Formula	Case	Theory	Lowest q = 0 optical phonon frequency ν$_{opt}$ (minus sign if imaginary) [cm-1]
hexagonal molybdenum monophosphide	-3% strain applied along the [11$\bar{2}$0] axis	DFT (PBE)	396.4